Computed values

* β-silicon nitride (space group #176), Au interstitial (Au_i), charge -2, spin 1/2, about Cs symmetry, nucleus: N with 4 Si at 1.76 to 2.05 Å, 1.88 Å from the atom with the most spin: r2SCAN on HSE06 geometries (remark: this charge is never the stable one) ¹⁴N NQCC -0.79 MHz, Voronoi spin population of the atom 0.131 electrons
* wurtzite GaN (space group P63mc), P on N's site, charge +1, spin 1/2, about C1 symmetry, nucleus: N with 4 Ga at 1.93 to 1.97 Å, 3.2 Å from the atom with the most spin: r2SCAN on HSE06 geometries (remark: the sign means little, as η is near 1) ¹⁴N NQCC 0.33 MHz
* w-aluminum nitride, antisite Al on the N sublattice (Al_N), charge -1, spin 1/2, about Cs symmetry, nucleus: N with 4 Al at 1.85 to 1.93 Å, 3.33 Å from the atom with the most spin, mean of 2 alike: PBEsol on HSE06 geometries (remark: the sign means little, as η is near 1) ¹⁴N NQCC -0.46 MHz